Computed values

| Compound | System | Functional | Remark | Singlet–triplet gap (E_S − E_T) [kJ mol⁻¹] |
|---|---|---|---|---|
| gaseous IrO(C2H4)(acac) | acac: acetylacetonate | r²SCAN-D4//ωB97X-D3(BJ) | the singlet is spin-contaminated, so the true gap may be twice this; strong spin-orbit coupling is left out | 32.2 |